Calculated properties

(010)-oriented ordered GaP<sub>0.75</sub>Sb<sub>0.25</sub> surface (Cm, monoclinic), 7.9 Å thick by DFT (LDA) -> E<sub>vac</sub> − E<sub>CBM</sub> 4.31 eV
OSc<sub>3</sub> (P6<sub>3</sub>/mcm, hexagonal), neutral V<sub>O</sub>, 24-atom cell, O-rich growth conditions by DFT-HSE06 (remark: doubtful: it includes the strain energy of another functional's geometry) -> defect formation energy 6.22 eV
AgBrCl (P2<sub>1</sub>/m, monoclinic) by rVV10 -> cell volume per atom 26.3 Å3/atom
TiVGe (Pnma) by OFR2 -> density of electronic states g(E) within roughly 0.4 eV on either side of the Fermi level 0.655 states/eV per atom
rutile O<sub>2</sub>Ru, P<sub>Ru</sub>, site fraction 1/8 by DFT-r2SCAN -> density of electronic states g(E) within roughly 0.4 eV on either side of the Fermi level 0.584 states/eV per atom
Pd<sub>3</sub>Ta (P6<sub>3</sub>/mmc, hexagonal) by DFT-r2SCAN -> elastic modulus C<sub>33</sub> 377.9 GPa, elastic modulus C<sub>44</sub> 64.40 GPa, Poisson's ratio (Voigt–Reuss–Hill average) 0.321, isotropic aggregate V<sub>P</sub> 5.061 km/s, speed of sound (shear waves, polycrystal) 2.599 km/s, Debye temperature from elastic constants 349.7 K
Al<sub>2</sub>CS (P-4m2, tetragonal), Sn<sub>Al</sub>, site fraction 1/16 by DFT-HSE06 -> calculated E<sub>LUMO</sub> − E<sub>HOMO</sub> 0.000 eV
CuScSe<sub>2</sub> (P3m1, trigonal), Pb<sub>Cu</sub>, site fraction 1/9 by DFT-r2SCAN -> a-axis lattice constant 3.930 angstrom, c 6.512 angstrom, average distance from the impurity site to the 4 nearest atoms 2.797 angstrom, lattice volume change on a per-atom basis 4.136 %
Cu<sub>2</sub>Mg<sub>4</sub>Y (R-3m, rhombohedral), neutral Y<sub>Mg</sub> (4-fold site), 28-atom supercell, elemental reference states by DFT-HSE06 (remark: doubtful: it includes the strain energy of another functional's geometry) -> defect formation energy 0.68 eV
Nb2Ru3Al (P4/mmm), (110) surface, 4.4 Å film by DFT-PBEsol -> surface formation energy 2.32 J m-2
(110)-oriented Fe<sub>5</sub>PdPt<sub>4</sub> surface (P4/mmm, tetragonal), 5.7 Å thick by EAM (force field) -> surface formation energy 2.47 J m-2
ordered Ba<sub>0.5</sub>Ca<sub>0.5</sub>PtGa (P-3m1, trigonal) by DFT-r2SCAN -> heat of formation -0.90 eV/atom
(110)-oriented O<sub>5</sub>RuW surface (Amm2, orthorhombic), 4.0 Å thick by DFT-HSE06 (remark: doubtful: it includes the strain energy of another functional's geometry) -> surface formation energy 0.94 J m-2
(001)-oriented CaIn<sub>2</sub>Pd surface (Cmcm, orthorhombic), 15.5 Å thick by MACE-MPA-0 (machine-learned potential) -> surface formation energy 0.87 J m-2
(101)-oriented As<sub>2</sub>CsRu<sub>2</sub> surface (I4/mmm, tetragonal), 11.6 Å thick by MGGAC -> density of electronic states g(E) within roughly 0.2 eV on either side of the Fermi level 0.705 states/eV per atom
Al3InSe4 (Cm) by r2SCAN+D3(BJ) -> heat of formation -0.77 eV/atom
Ge<sub>2</sub>RuZr<sub>2</sub> (P4/mbm, tetragonal) by DFT-PBEsol -> heat of formation -0.82 eV/atom
Al<sub>4</sub>Ba<sub>2</sub>Ga<sub>3</sub>Zn (C222, orthorhombic), Cd<sub>Ga</sub> (5-fold site), site fraction 1/9 by HSEsol -> density of electronic states g(E) within roughly 0.4 eV on either side of the Fermi level 0.272 states/eV per atom
AuMg<sub>7</sub> (Fm-3m, cubic), neutral O<sub>i</sub>, 64-atom cell, Au-rich growth conditions by OFR2 (remark: doubtful: it includes the strain energy of another functional's geometry) -> defect formation energy -4.66 eV
Sc2I3 (C2/m) by rVV10 -> heat of formation -1.31 eV/atom
(101)-oriented CrNi<sub>4</sub> surface (I4/m, tetragonal), 8.7 Å thick by DFT-r2SCAN -> density of electronic states g(E) within roughly 0.2 eV on either side of the Fermi level 1.373 states/eV per atom
V3Mo (Immm) by SOGGA (remark: doubtful: it includes the strain energy of another functional's geometry) -> heat of formation -0.07 eV/atom
(110)-oriented Pd<sub>4</sub>Pt<sub>5</sub>Rh surface (P4/mmm, tetragonal), 5.8 Å thick by r2SCAN+SOC -> calculated band gap 0.00 eV
(101)-oriented Cu<sub>4</sub>IrNi surface (P4/mmm, tetragonal), 10.1 Å thick by DFT-PBEsol -> surface formation energy 2.15 J m-2
(100)-oriented InIr surface (C2/m, monoclinic), 6.5 Å thick by DFT-HSE06 -> calculated band gap 0.00 eV
(11-20)-oriented PdS<sub>2</sub>V surface (P-6m2, hexagonal), 7.7 Å thick by DFT-HSE06 -> work function 4.76 eV
Cu<sub>6</sub>InO<sub>8</sub> (I4/mmm, tetragonal), N<sub>O</sub>, site fraction 1/16 by DFT-PBEsol -> ΔE<sub>sub</sub> 2.99 eV
Br<sub>5</sub>InRb<sub>2</sub> (P4/mmm, tetragonal) by DFT-HSE06 -> calculated band gap 2.95 eV
Mo<sub>3</sub>S<sub>4</sub>Te<sub>4</sub>V (Imm2, orthorhombic), neutral v<sub>Mo</sub> (4-fold site), 24-atom supercell by r2SCAN+SOC -> density of electronic states g(E) within roughly 0.4 eV on either side of the Fermi level 0.322 states/eV per atom
ordered Ga<sub>0.875</sub>Al<sub>0.125</sub>Sb (Pmm2, orthorhombic) by HSE12s -> calculated widest band gap in the vicinity of the Fermi level 0.925 eV, calculated E<sub>LUMO</sub> − E<sub>HOMO</sub> 0.925 eV
BaLaF5 (C2/c), K substituting for Ba, 1 in 6 by DFT-r2SCAN -> ΔE<sub>sub</sub> 7.33 eV
MgCuSi (P31m) by DFT-r2SCAN -> a-axis lattice constant 6.245 angstrom, c 4.016 angstrom